Simulation summary

crystal & space group & case & functional & remark & conduction-band effective mass [m_0] \\
\hline
Na4SiGeS6 & Cm & - & PBE & - & 1.48 \\
Ge$_{3}$Si$_{3}$N$_{8}$ & R-3m, #166 & - & PBEsol & - & 0.37 \\
CaZrO3 & Imma & - & PBE & - & 0.70 \\
ZrHfSeS$_{5}$ & Pm, #6 & - & PBE+D3(BJ) & - & 0.30 \\
SnSiGe$_{2}$O$_{8}$ & Pmmm, #47 & - & PBE & - & 0.20 \\
GaInS$_{2}$ & Pmn2$_{1}$, #31 & - & PBE & - & 0.30 \\
cuprous iodide (CuI) & P3m1, #156 & two-dimensional (2D) nanosheet, 3 layers thick & PBE+D3(BJ)+SOC & - & 0.31 \\
Hg$_{2}$AuAgTe$_{2}$I$_{2}$ & Pmc2$_{1}$, #26 & - & PBEsol & - & 0.18 \\
Cs$_{3}$BrI$_{2}$ & Cmmm, #65 & - & PBEsol & - & 0.29 \\
SnSi2N4 & Pm & - & r2SCAN & - & 0.40 \\
rubidium germanium trichloride (RbGeCl$_{3}$) & P2$_{1}$/m, #11 & - & PBE & - & 1.05 \\
bismuth telluride iodide (BiTeI) & P3m1, #156 & - & PBEsol+D3(BJ) & - & 0.30 \\
Ge$_{2}$SeTe & Pmc2$_{1}$, #26 & - & rev-vdW-DF2 & doubtful: two programs disagree under rev-vdW-DF2 & 0.23 \\
Cd3HgSeTe3 & Cm & - & r2SCAN & - & 0.05 \\
Nb$_{3}$Al$_{3}$N$_{8}$ & Pm, #6 & - & PBE & - & 1.06 \\
K4SnI6 & Pbam & - & PBE & - & 0.88 \\